DFT-r2SCAN gives La_Si in an amorphous-SiO₂ stack between TaN(001) electrodes carrying 4.0×10¹⁴ additional O per cm² (in amorphous SiO₂, 9.6 Å from the outermost electrode layer at interface 1, site with 4 O nearest neighbours, areal density 8.0×10¹³ cm⁻²) (remark: one site in one model; the defect moves or rebonds away from this site) a defect charge state in electronic equilibrium with the electrode of -1 e, a number of electrons transferred from the defect to the electrode (Bader) of -0.40, a net Bader charge of the La atom of 2.23 e and a nearest-neighbor distance of the La atom, to O of 2.160 Å.